Crystal, Functional, Remark, Energy of the substitutional Ta above the most stable state of Ta there [eV], Energy of the pair of substitutional Ta and a vacancy on Ru sites above the most stable state of Ta there [eV]
Ta diffusion in bulk hcp Ru, RPBE, the same calculation in r2SCAN missed its lab check, 0.00, 2.57